(110)-oriented copper with 8.4 × 10¹⁴ chlorine atoms/cm² added to its bare surface, recoil ejection of Cu from the surface, kick along the outward normal to the Cu atom, which has 7 Cu-Cu and 2 Cu-Cl bonds to the surface and lies 1.82 Å below the highest atom, 0.72 nm² cell at 0 K, one trajectory after a recoil of 6.24 eV, the departing fragment being the kicked atoms with any ligands that hung on them, less any that have broken away / r2SCAN molecular dynamics / fragment magnetic moment from atomic-sphere integration, t = 105.14 fs: 0.00 μ_B / fragment magnetic moment from atomic-sphere integration, t = 131.29 fs: 0.00 μ_B / fragment magnetic moment from atomic-sphere integration, t = 162.55 fs: 0.00 μ_B
a 4-layer stack of WSe2 in AbA CaC BcB CbC stacking, sites lettered from the bottom, anions in capitals / rev-vdW-DF2 (remark: not checked against measurements; sensitive to the choice of valence shells) / layer-layer binding energy per vdW interface: 22.66 meV/Å²
clean Si(111) surface in its 2×2 reconstruction with adatoms, band of the bend of SiH bonded to three Si (2 modes per cell) at the reacting site after the step AsH3(g) → AsH2* + H* (at an adatom and the nearest rest atom (bare Si and bare Si)), simulation cell of 1.5 nm² / rev-vdW-DF2 (remark: not checked against measurements; the product may have lower forms) / per-cell infrared absorption intensity for light polarized normal to the surface: 0.0 km/mol
monoclinic (P21/c) ZrO2 with N on 3.12% of the anion sites and H on 3.12% of the anion sites, stress-free, Zr32O60N2H2 cell / HSE06 on r2SCAN+rVV10 geometries (remark: not checked against measurements) / computed band gap (counting any defect levels): 4.75 eV
ZrSiO4 [I41/amd], Ce_Zr / hybrid DFT (HSE06) (remark: not checked against measurements) / emission FWHM at room temperature for hole capture in charge state -1: 0.71 eV
interstitial H near the interface of HfO2 on In-terminated InP(001), 1.3 Å into the InP from interface 2, the lower cation-terminated (001) face of InP against HfO2, bonded to 1 O at charge +1, bonded to 1 Hf + 1 In at charge -1 / hybrid DFT (HSE06) (remark: one site in one model; one charge is only metastable; its depth differs with its charge; this method missed its lab check) / ε(+1/-1) − E_VBM, a-HfO2: 3.54 eV / E_CBM(a-HfO2) − ε(+1/-1): 2.01 eV
H interstitial near the o-Hf0.5Zr0.5O2(100)/a-SiO2 interface, site in a-SiO2 at 1.8 Å from interface no. 1, bound to 1 O in the +1 state and to 1 Si in the -1 state / hybrid DFT (HSE06) (remark: one site in one model; its depth differs with its charge) / M_tot (spin) for charge state +1: 0.00 μ_B / d_min of the H atom (bond to O, q = +1): 0.966 Å / net atomic charge on the H atom from IAO population analysis, charge state +1: 0.41 e
the reaction Cu(dmap)2* → Cu(CH3N(CH3)CH2CH(CH2)O)(dmap)* + H* on Al-terminated θ-CuAl2(001) precovered with 2.7 C2H5 per nm², 1.83 nm² cell, dmap: 1-dimethylamino-2-propoxide / optB88-vdW//rev-vdW-DF2 (remark: the same calculation in rev-vdW-DF2 missed its lab check on clean surfaces' barriers; the surface itself rearranges; an adsorbed state may be short-lived) / forward barrier Ea,fwd, referenced to the adsorbed reactant: 1.59 eV
m-HfO2, Mg_Hf–Y_Hf center, charge state 0, total spin 1/2, approximate point group C1 / r2SCAN on HSE06 geometries / spin population summed over all Hf atoms: -0.02 electrons / spin population summed over all Mg atoms: 0.00 electrons / spin population summed over all O atoms: 1.02 electrons / spin population summed over all Y atoms: 0.00 electrons
AlH(CH3) adsorbed on Al-terminated RuAl(100) precovered with 13.0 F per nm², 1.07 nm² cell / rev-vdW-DF2 (remark: this method missed its lab check on clean surfaces; a bond is so stretched that an adsorbate may be little more than its pieces; the layer rearranges into a higher form than its reference, and a lower one may exist; it binds differently on the clean surface) / adsorption energy difference from the bare surface (positive if weaker): -3.01 eV
gaseous AlCl(NEtMe), name: chloro(ethylmethylamido)aluminium / binary-encounter-Bethe (BEB) theory on G0W0 levels//ωB97X-D3(BJ) (remark: not checked against measurements) / peak position of the electron-impact ionization cross section: 68 eV
reaction MoH2(Cp)* → MoH(Cp)* + H* on Mo/Si-terminated tetragonal MoSi2(110) / rev-vdW-DF2 (remark: this method puts whole depositions too far uphill) / energy of reaction with all species adsorbed separately: -0.13 eV
the reaction NiCp2* → Ni(Cp)* + (Cp)* on Ni/Si-terminated NiSi(111) precovered with 5.2 CH3 per nm², 1.54 nm² cell / rev-vdW-DF2 (remark: a lower path, on which other bonds change too, may exist; DFT didn't follow the whole path; the saddle is mainly another motion than the bond's breaking) / breaking Ni-C bond distance at the TS: 2.21 Å / absolute value of the transition-state imaginary frequency, frozen slab: 84 cm⁻¹ / net adsorbate charge at the transition state from Bader analysis: -1.17 e / zero-point energy contribution to the forward activation barrier: -0.10 eV
amorphous GaZnO_x (Ga/Zn = 1/5), Ga atom (bonded to 4 O; 3.77 Å from the defect) at interstitial H (charge -1; as H on metal; nearest metals Zn at 1.5 Å, Zn at 2.0 Å, Zn at 2.7 Å, Zn at 2.8 Å and Zn at 3.0 Å) / DFT (r2SCAN) (remark: such values missed their lab check; a learned potential made the glass; usually not the lowest form at this charge) / ⁷¹Ga C_Q: 11.7 MHz / quadrupolar asymmetry parameter ηQ: 0.34
amorphous In-Zn oxide (In:Zn = 1:5), Zn atom (bonded to 4 O at 1.93 to 2.11 Å), defect-free, quenched sample 5 / r2SCAN with semicore states (remark: such values missed their lab check; a learned potential made the glass) / ⁶⁷Zn C_Q: 22.1 MHz
wurtzite AlN alloyed with Ca and Hf at 16.7% and 16.7% of the cation sites, respectively, ε = -1% (biaxial), (0001) film, Al32Ca8Hf8N48 SQS supercell, collective wurtzite-to-wurtzite inversion via the layered-hexagonal geometry / DFT (r2SCAN) (remark: not checked against measurements) / ferroelectric switching barrier: 383.8 meV per formula unit / reaction energy of polarization switching, E_final − E_initial, without dopant rearrangement: -14.0 meV per formula unit / c-axis spontaneous polarization, half the polarization change on switching: 117.9 μC/cm²
Co substituting for Si at the coincidence interface of C54 TiSi2(001) with two sheets of graphene, most stable site, one solute atom per 0.59 nm², matched at 1:4 surface cells, rotated by 0.1°, graphene strained by -2.8% and -3.4%, with a the shortest axis and c the longest / r2SCAN+rVV10 (remark: an idealized interface, with no sites tried inside the graphene) / minimum Co-Si distance from the solute: 2.22 Å / minimum Co-Ti distance from the solute: 2.76 Å / Bader charge on the Co solute atom: -0.69 e / Hirshfeld magnetic moment of the cobalt solute: 0.00 μ_B / atomic volume of the Co solute (Voronoi): 14.2 Å³
zinc-blende SiGe [F-43m], P_Si–V_Si center, ordered compound, not a random alloy, M_tot(q = 0) = 1 μB, M_tot(q = -1) = 2 μB / HSE06 + one-dimensional multiphonon theory (remark: the spin is unsure; the same atoms are lower as another defect; from an extrapolated curve; other routes probably dominate; such values missed their lab check badly, and real capture can be far faster) / σn (direct multiphonon, 300 K, q = 0): 9.4e-22 cm² / σn (direct multiphonon, 450 K, q = 0): 5.4e-20 cm² / electron capture coefficient Cn at room temperature by direct multiphonon capture, initial charge state 0: 1.9e-14 cm³/s / local Arrhenius activation energy of the electron-capture cross-section σn at about 300 K, trap charge 0 before capture: 0.29 eV
hydroxyl-covered wurtzite-type ZnO(0001) bearing 5.6 bridge-bonded OH groups per square nanometer, C atom (in CH3Ga; bonded to 3 H and Ga) of the adsorbed product of the step O-H* + O-GaMe2* → (O)2GaMe* + CH4 (earlier: GaMe3 binds at O-H and loses Me as CH4), surface coverage 0.92 nm⁻² / PBEsol ΔSCF on r2SCAN+rVV10 geometries (remark: not checked against measurements; the slab has an unscreened polarization field; the product may have lower forms) / C 1s BE shift relative to C coordinated to 3 H and one Ga in trimethylgallium (TMG) vapor: -2.23 eV
alpha-GaN, Re_Ga, charge +3, spin 1/2, about Cs symmetry, nucleus: N with 1 Re at 1.88 Å and 3 Ga at 2.08 to 2.09 Å, 1.88 Å from the atom with the most spin / r2SCAN on HSE06 geometries / quadrupolar coupling constant CQ for nitrogen-14: -0.74 MHz / spin density integrated over the atom's Voronoi cell: 0.065 electrons
the reaction RhCl(CO)2* → RhCl(CO)* + CO* on Si-terminated MnP-type RhSi(011) (axes b < a < c) precovered with 12.6 H per nm², 1.58 nm² cell / harmonic transition-state theory on RPBE//rev-vdW-DF2 (remark: the layer rearranges into a higher form than its reference, and a lower one may exist; it may split as it lands; the barrier may be too high, as the path starts above the reactants' lowest state; the saddle has no imaginary mode on a rigid slab; may be too fast, as any rise to the separated fragments isn't counted) / log10 k_fwd (s⁻¹) at 200 °C: -2.4 / log10 k_fwd (s⁻¹) at 300 °C: 0.2 / log10 k_fwd (s⁻¹) at 400 °C: 2.0
wurtzite AlN [P63mc], B_Al–N_i center, charge +1, Cs symmetry, local vibrational mode: the highest of 2, mainly a stretch of N-N / DFT (r2SCAN) (remark: the ground state's spin is unsure) / vibrational frequency in the harmonic approximation: 1463 cm⁻¹ / harmonic LVM frequency (defect nitrogen as ¹⁵N instead of ¹⁴N): 1438 cm⁻¹ / harmonic vibrational wavenumber after ¹⁴N → ¹⁵N isotopic substitution of one N atom 1.28 Å from the defect's N: 1439 cm⁻¹
hexagonal La2O3 [P-3m1], N on O's site next to Si on La's site, charge +2, on the O site with 4 La at 2.37 to 2.45 Å, atom: Si with 3 O at 1.65 to 1.67 Å and 1 N at 1.77 Å, part of the defect / PBEsol ΔSCF on r2SCAN geometries (remark: such values missed their lab check; the frozen core may make Si's shifts 10 to 20% too large) / Si 2p core-level binding energy shift relative to substitutional Si on the La site in charge state +1: -0.11 eV
amorphous In-Zn oxide (In:Zn = 1:2), O atom (bonded to 1 In and 3 Zn; 3.39 Å from the defect) at interstitial H (charge +1; as a hydroxyl; nearest metals Zn at 2.2 Å, Zn at 2.5 Å, In at 2.6 Å, In at 2.6 Å and In at 2.8 Å) / DFT (r2SCAN) (remark: such values missed their lab check; a learned potential made the glass) / NQCC C_Q for ¹⁷O: 1.85 MHz / quadrupolar asymmetry parameter ηQ: 0.60